OsPdP (F-43m, no. 216), lattice fixed to that of OsPdAs by DFT (r2SCAN) -> electronic density of states near the Fermi level (within about 0.2 eV) 0.433 states/eV per atom, average Fermi velocity 7.283 10⁵ m/s
TiTa2Ru5Al2 (P4/mmm, no. 123) by DFT (r2SCAN) -> electronic density of states near the Fermi level (within about 0.2 eV) 0.273 states/eV per atom